Calculated properties

methylated amorphous SiO2 (a model of SiOCH), with 2.8 Si-CH3 and 1.4 OH per nm², reaction O-H* + SiMe2(C2H4CF3)(NMe2) → O-SiMe2(C2H4CF3)* + HNMe2 (SiMe2(C2H4CF3)(NMe2) = (dimethylamino)dimethyl(3,3,3-trifluoropropyl)silane), 1.45 nm² cell | r2SCAN+rVV10 (remark: one patch of a glass that a learned potential made; the slab may have a lower form) | H-N distance at the transition state (a bond that the reaction forms): 1.06 Å | Si-O distance at the transition state (a bond that the reaction forms): 2.43 Å | O-H distance at the transition state (a bond that the reaction breaks): 1.60 Å | Si-N distance at the transition state (a bond that the reaction breaks): 1.88 Å | lower bound on the transition state's imaginary frequency: 95 cm-1 | zero-point correction to the transition-state energy (relative to the separated reactants): 0.11 eV
otherwise clean AlN(11-20), reaction NH2* → NH* + H* (decomposition of an adsorbed fragment; the group's H moves to a surface N atom that is three or more bonds from its site, and its N atom bonds to a surface Al atom that is two bonds from its site) at two bonded surface atoms (Al-NH2 and N-H), 1.07 nm² cell | r2SCAN+rVV10 | H-N distance at the transition state (a bond that the reaction forms): 1.15 Å | N-Al distance at the transition state (a bond that the reaction forms): 2.10 Å | N-H distance at the transition state (a bond that the reaction breaks): 1.49 Å | lower bound on the transition state's imaginary frequency: 717 cm-1
amorphous Si3N4 with 4.3 NH2 and 4.3 NH per nm², reaction N-H* + Hf(NMe2)4 → N-Hf(NMe2)3* + HNMe2 (first ligand exchange), A = 1.16 nm² per surface cell | r2SCAN+rVV10 (remark: one patch of a glass that a learned potential made) | H-N distance at the transition state (a bond that the reaction forms): 1.33 Å | Hf-N distance at the transition state (a bond that the reaction forms): 2.37 Å | N-H distance at the transition state (a bond that the reaction breaks): 1.27 Å | Hf-N distance at the transition state (a bond that the reaction breaks): 2.23 Å | lower bound on the transition state's imaginary frequency: 1086 cm-1
TiN(100) (clean surface), reaction HexSH → C6H13S* + H* (by S-H scission, with the H going to the surface's N; HexSH = hexanethiol), A = 1.16 nm² per cell | r2SCAN+rVV10 | H-N distance at the transition state (a bond that the reaction forms): 1.45 Å | S-H distance at the transition state (a bond that the reaction breaks): 1.56 Å | lower bound on the transition state's imaginary frequency: 849 cm-1
OH-covered a-InGaZnO4 with 6.9 OH nm⁻², reaction O-H* + Ta(NtBu)(NEt2)3 → O-Ta(NtBu)(NEt2)2* + HNEt2 (first ligand exchange), A = 1.16 nm² per surface cell | r2SCAN+rVV10 (remark: crowded by its periodic images; one patch of a glass that a learned potential made) | H-N distance at the transition state (a bond that the reaction forms): 1.43 Å | Ta-O distance at the transition state (a bond that the reaction forms): 2.27 Å | O-H distance at the transition state (a bond that the reaction breaks): 1.11 Å | Ta-N distance at the transition state (a bond that the reaction breaks): 2.22 Å | lower bound on the transition state's imaginary frequency: 135 cm-1
hydroxylated monoclinic ZrO2(-111), with 4.5 bridging OH per nm², reaction O-H* + ZrCp(NMe2)3 → O-Zr(C5H5)(NMe2)2* + HNMe2 (first ligand exchange), 1.33 nm² cell | r2SCAN+rVV10 (remark: the saddle covers only part of the step; the saddle may be that of another motion) | H-N distance at the transition state (a bond that the reaction forms): 1.02 Å | Zr-O distance at the transition state (a bond that the reaction forms): 3.41 Å | O-H distance at the transition state (a bond that the reaction breaks): 3.32 Å | Zr-N distance at the transition state (a bond that the reaction breaks): 3.33 Å | lower bound on the transition state's imaginary frequency: 48 cm-1
monoclinic HfO2(-111) ALD starting surface with 2.3 terminal hydroxyls and 2.3 bridging hydroxyls (OH) per nm², reaction O-Hf(NEtMe)3* + H2O → O-Hf(NEtMe)2(OH)* + HNEtMe (co-reactant's ligand exchange; following O-H* + Hf(NEtMe)4 → O-Hf(NEtMe)3* + HNEtMe; the grafted Hf is bonded to two O of the surface), A = 1.31 nm² per surface cell | r2SCAN+rVV10 | H-N distance at the transition state (a bond that the reaction forms): 1.45 Å | Hf-O distance at the transition state (a bond that the reaction forms): 2.33 Å | O-H distance at the transition state (a bond that the reaction breaks): 1.10 Å | Hf-N distance at the transition state (a bond that the reaction breaks): 2.29 Å | lower bound on the transition state's imaginary frequency: 365 cm-1
amorphous Al2O3 with 7.2 OH per nm², reaction C6H6N* + H* → aniline at a full inhibitor layer of aniline (bound by aniline + OH* → C6H6N* + H2O; 4.5 per nm²), 1.11 nm² cell | r2SCAN+rVV10 (remark: one patch of a glass that a learned potential made; the slab has a lower form) | H-N distance at the transition state (a bond that the reaction forms): 1.53 Å | O-H distance at the transition state (a bond that the reaction breaks): 1.13 Å | N-Al distance at the transition state (a bond that the reaction breaks): 1.94 Å | lower bound on the transition state's imaginary frequency: 356 cm-1 | zero-point correction to the activation barrier: -0.07 eV